Computed values

ZnBeSiO4 (space group R3, No. 146) (start: r²SCAN) was studied in G₀W₀@r2SCAN, where its minimum direct band gap E_g (G0W0 on r2SCAN) equals 7.47 eV and its offset of the smallest direct gap above the band gap in G0W0 starting from r2SCAN equals 0.03 eV. the scandium telluride Sc2Te3 (space group R-3, No. 148) was studied in G₀W₀@r2SCAN, where its minimum direct band gap E_g (G0W0 on r2SCAN) equals 1.47 eV and its offset of the smallest direct gap above the band gap in G0W0 starting from r2SCAN equals 0.11 eV.